* (031) orthorhombic Au6 Ca3 Cu1 Ge4 surface in Imm2: r²SCAN surface energy γ 0.87 J m-2
* orthorhombic Al1 As1 in Pbam: r²SCAN calculated E_gap 2.02 eV; vs measured: Al1 As1 (zincblende, F-43m): band gap = 2.23 eV (0 K)